{"formula": "glassy B57Si43 (density 2.421 g/cm³)", "xc": "r2SCAN+rVV10", "remark": "a learned potential made the glass; this method failed its lab check; its conductivities tend to be low", "Allen-Feldman thermal conductivity at 100 K [W/(m K)]": 0.403, "Allen-Feldman thermal conductivity at 150 K [W/(m K)]": 0.581, "Allen-Feldman thermal conductivity at 200 K [W/(m K)]": 0.692, "Allen-Feldman thermal conductivity at 250 K [W/(m K)]": 0.763, "Allen-Feldman thermal conductivity at 400 K [W/(m K)]": 0.861, "Allen-Feldman thermal conductivity at 500 K [W/(m K)]": 0.889}
{"formula": "glassy Zn0.8In0.2O1.1", "xc": "r2SCAN+rVV10", "remark": "a learned potential made the glass; this method failed its lab check; its conductivities tend to be low", "Allen-Feldman thermal conductivity at 100 K [W/(m K)]": 0.482, "Allen-Feldman thermal conductivity at 150 K [W/(m K)]": 0.610, "Allen-Feldman thermal conductivity at 200 K [W/(m K)]": 0.695, "Allen-Feldman thermal conductivity at 250 K [W/(m K)]": 0.751, "Allen-Feldman thermal conductivity at 400 K [W/(m K)]": 0.835, "Allen-Feldman thermal conductivity at 500 K [W/(m K)]": 0.859}